DFT results

Q: What does r²SCAN+rVV10 give for KCuSnTe3 in P21/m?
A: The mean Bader charge on potassium atoms is 0.80 e, the mean Bader charge on copper atoms is 0.19 e, the mean Bader charge on tin atoms is 0.91 e and the mean Bader charge on tellurium atoms is -0.63 e.

Task: estimate the r²SCAN result for Sc3Zr5 in Cmmm, orthorhombic.
Answer: mean Bader charge on scandium atoms 1.08 e and mean Bader charge on zirconium atoms -0.65 e